Calculated properties

Compound  Symmetry  Case  Method  Result
rhombohedral Mg$_{3}$Be$_{4}$ON$_{4}$  R-3m, rhombohedral  -  GW (G0W0@r2SCAN)  calculated band gap 6.32 eV
tetragonal NbCo$_{2}$  I4/mmm, tetragonal  -  r2SCAN+rVV10  net magnetization 0.00 μB/atom
orthorhombic HfRh  Cmcm, orthorhombic  ISPIN = 1  DFT (r2SCAN)  theoretical density 13.32 g/cm³; energy of cohesion 6.80 eV per atom; electronic density of states at the Fermi level N(E$_{F}$) 0.531 per eV per atom
orthorhombic ZnTi$_{2}$GeS$_{6}$  Pna2$_{1}$, orthorhombic  -  r2SCAN+rVV10  theoretical density 3.65 g/cm³; E$_{compound}$ − E$_{competing}$ phases 92 meV per atom; energy of cohesion 4.48 eV per atom